Simulation summary

According to ωB97M-V/SMD//B3LYP-D4, the first intermediate in the aqueous cleavage of the In-O bond of In(OH)2(H2O)-OSi(OH)3 (a cluster model of a silicate of In) by H3PO4 (3 further explicit waters, etchant at 1 mol/L, a path on which the metal first binds the new group; at this point: with the bond whole and a new group other than water on the metal) has a Wiberg bond order between the central In and the leaving O of 0.44, a central In atomic charge (IAO) of 1.60 e and an IAO charge on the leaving O of -1.05 e.
According to r2SCAN+rVV10, a MoSSe/MoSSe bilayer in AbA AbA stacking whose lower layer has its S side up and upper layer its S side down, sequence Se-Mo-S then S-Mo-Se from the bottom (at -4% biaxial strain, sites lettered from the bottom, anions in capitals) (remark: not checked against measurements) has an energy measured from that of the AbA BcB registry of 64.94 meV per unit cell and a spacing of the atomic planes bounding the van der Waals gap of 3.698 angstrom.
According to binary-encounter-Bethe (BEB) theory on G0W0 levels//ωB97X-D3(BJ), gaseous SnCl3(OSiH3) (name: trichloro(siloxo)tin) (remark: not checked against measurements) has a total electron-impact ionization cross section at 100 eV of 17.8 Å², a total electron-impact ionization cross section at 200 eV of 13.8 Å², a total electron-impact ionization cross section at 500 eV of 7.92 Å² and a total electron-impact ionization cross section at 1000 eV of 4.75 Å².
At the HSE06 (partly with r2SCAN force constants) + T-matrix and Boltzmann transport level, Br on O's site in beta-Ga2O3 in C2/m (threefold (two octahedral Ga neighbors) O site, charge +1, no free-carrier scattering, 1e20 defects/cm³, averaged over directions) (remark: the same calculation in r2SCAN missed its lab check on dopants that give free carriers) shows a LTC at room temperature with the defect modelled solely by its mass difference ΔM of 15.2 W/(m K).
According to r2SCAN+rVV10//rev-vdW-DF2, the reaction TaCp2N* → TaCp2* + N* on N-terminated ε-TaN(10-11) (remark: this method puts whole depositions too far uphill; an adsorbate's ring lies on the surface, and has nearly left its metal) has a ΔE of reaction with adsorbates at infinite separation of 0.12 eV.
At the DFT-HSE06 level, a nearest-neighbor O(C)–C(Si) pair in 4H-carborundum in P63mc, #186 (4H polytype, charge +1, spin 1/2, on the hexagonal site of C and the quasi-cubic site of Si, about Cs symmetry, nucleus: C with 4 Si at 1.88 to 1.90 Å, 4.42 Å from the atom with the most spin) shows a ¹³C Fermi contact term a of 17.5 MHz, a ¹³C anisotropic hyperfine parameter b (A∥ = a + 2b) of 1.73 MHz, an integrated spin magnetization in the atom's Voronoi volume of 0.017 electrons, a s contribution to the site's PAW-sphere spin magnetisation of 0.003 electrons and a p-projected spin magnetization within the atom's PAW sphere of 0.009 electrons.
At the B3LYP-D4/C-PCM level, the first transition state in the aqueous oxidation of the Si-Si bond of SiH(SiH3)(OH)-SiH3 (a cluster model of silicon) by H2O2 with NH3 (3 further explicit waters, etchant at 1 mol/L, its parts already together, multistep oxidation; at this point: Si-O forms and H transfer) shows a distance between the central Si and the leaving Si of 2.350 angstrom, an imaginary-mode frequency νi (magnitude) of 774 cm^-1, a forming Si–O bond distance of 2.671 angstrom and an angle θ between the incipient bond and the bond to the leaving group (LG) of 77 °.
At the r2SCAN with semicore states level, an O atom (bonded to 3 In and 1 Ga at 1.87 to 2.47 Å) in amorphous mixed oxide of indium, gallium and zinc in the atomic proportions 5:1:3 (defect-free, quenched sample 6) (remark: such values missed their lab check; a learned potential made the glass) shows a C_Q (e²qQ/h) of ¹⁷O of -2.64 MHz.
At the r2SCAN ΔSCF on r2SCAN+rVV10 geometries level, a C atom (bonded to 3 H and C; one of 3 alike) of intact adsorbed tBuCOOH on (2×2)-O/Ru(0001) (0.25 ML, hcp hollow) (coverage 0.99 per nm²) (remark: not checked against measurements; the hole is probably overscreened in this small cell; a charge-transfer final state, so the main line may lie higher) shows a core-level C 1s binding-energy shift (relative to C bonded to 3 H and C in gaseous tBuCOOH, a mean over 3 such atoms, after adding the adsorbate-free surface's work function) of 0.09 eV and a final-state (screening) part of the C 1s shift (relative to C bonded to 3 H and C in gaseous tBuCOOH, a mean over 3 such atoms, after adding the adsorbate-free surface's work function) of -0.80 eV.
According to RPBE on rescaled r2SCAN geometries, a freestanding 1.11 nm thick membrane with (001) surface orientation, made of NiSi (nickel monosilicide) in Pnma, #62 (16 atomic layers, both faces Si-terminated and cut 0.59 Å above the next Ni layer, with 5.9 N atoms/nm² adsorbed in an ordered layer on the top face) has a Fermi-level DOS normalized per conductor atom of 0.466 states/(eV atom).
According to harmonic transition-state theory on optB88-vdW//rev-vdW-DF2, the reaction Al(acac)I* → Al(acac)* + I* on Al/Cu-terminated η2-CuAl(001) (axes b < c < a) (acac: acetylacetonate) (remark: the same calculation in rev-vdW-DF2 missed its lab check on barriers) has a log10(kf/s⁻¹) at 200 °C of 8.0, a log10(kf/s⁻¹) at 300 °C of 8.8, a log10(kf/s⁻¹) at 400 °C of 9.3 and a log10(k_rev/s⁻¹) at 300 °C, per site at unit coverages of 11.4.
According to transition-state theory with Eckart tunneling on PW6B95-D3(BJ)//ωB97X-D3(BJ), the homogeneous gas-phase protolytic reaction between Hf(NH2)Cl3 and NH3 producing Hf(NH2)2Cl2 and HCl (remark: the same calculation in ωB97M-V missed its lab check on rates) has a log₁₀ of the rate coefficient in cm³ molecule⁻¹ s⁻¹ at 100 °C in the high-pressure limit of -25.3, a log₁₀ of the rate coefficient in cm³ molecule⁻¹ s⁻¹ at 200 °C in the high-pressure limit of -22.8, a log₁₀ of the rate coefficient in cm³ molecule⁻¹ s⁻¹ at 300 °C in the high-pressure limit of -21.1 and a log₁₀ of the rate coefficient in cm³ molecule⁻¹ s⁻¹ at 400 °C in the high-pressure limit of -19.9.